Calculations on monoclinic Ag2AlTi2S6 (C2/m) with r²SCAN yield a field gradient Vzz (Ti) of 3.52 ×10²¹ V/m², a field gradient's asymmetry (Ti) of 0.56, a quadrupole coupling size (Ti) of 21.0 MHz and a highest NQR line (Ti) of 4.36 MHz.